Calculated properties

compound & symmetry & system & theory & remark & result \\
\hline
rhombohedral Bi$_2$AsTe & R$\bar{3}$m, No. 166 & - & r²SCAN+SOC & doubtful: it includes the strain energy of another functional's geometry & formation energy 0.00 eV/atom \\
tetragonal tantalum molybdenum boride (TaMo$_2$B$_2$) & P4/mbm, No. 127 & (100) surface plane, 12.1 Å thick film & DFT (LDA) & - & N(E) within ~0.2 eV of E$_F$ 0.511 states/eV per atom \\